crystal & symmetry & case & functional & remark & result \\
\hline
CrGaSe$_3$ & P2$_1$/m & freestanding sheet, 2-layer slab & DFT-LDA & - & VBM depth below vacuum 5.67 eV \\
Pd8Cu3 & C2/m & - & DFT (PBEsol) & - & average DOS within approximately ±0.4 eV of the Fermi level 1.256 states/eV per atom \\
Ag2CuSnSe4 & I-42m & neutral Se-on-Sn antisite, 32-atom cell, from the pure elements & mBEEF & doubtful: it includes the strain energy of another functional's geometry & formation energy 2.39 eV \\
SrCrNiP$_2$ & I$\bar{4}$m2 & - & r2SCAN meta-GGA & without LO-TO splitting & maximum zone-center phonon frequency (no LO-TO splitting) 420 cm⁻¹ \\
Ti$_6$FeCo$_3$Zn$_2$ & I4mm & - & PET-OMat-S (machine-learned potential) & doubtful: the cell and its end members may not have kept one structure & formation energy referenced to the P4/mmm phases of Ti$_3$Fe$_2$Zn and Ti$_3$Co$_2$Zn -0.208 meV per atom \\
BaAuIn$_2$Si (100) & I4mm & 6.9 Å thick film & HSE06 hybrid DFT & - & work function Φ 3.62 eV \\
TiTaAlN (11$\bar{2}$0) & P$\bar{6}$m2 & 6.0 Å thick film & HSE12s+SOC & - & work function Φ 3.53 eV \\
Ba$_4$PdP$_2$ & I$\bar{4}$2d & Co replacing Pd (Co$_\text{Pd}$), 1/4 substitution & DFT (PBEsol) & doubtful & total spin magnetic moment of the cell 1.081 μ_B \\
Cs$_2$VF$_2$Br$_4$ & I4/mmm & - & r2SCAN meta-GGA & - & magnetization M 0.11 Bohr magnetons per atom \\
La$_2$LuScO$_6$ (11$\bar{2}$0) & P$\bar{6}$m2 & 7.5 Å thick film & HSE06 hybrid DFT & - & E$_{vac}$ − E$_{CBM}$ 1.30 eV \\
ilmenite-type NiTiO$_3$ & - & Nb replacing Ti (Nb$_\text{Ti}$), 1/8 substitution & r2SCAN meta-GGA & not the ground state & lattice parameter a 5.043 Å; lattice parameter c 13.79 Å; mean dopant-site bond length (CN = 6) 2.010 Å; change in average atomic volume 1.203 % \\
V$_5$B$_2$C & I4/mcm & neutral B self-interstitial (B$_\text{i}$), 32-atom supercell, elemental reference states & PET-OMAD-S (machine-learned potential) & - & formation energy 0.66 eV \\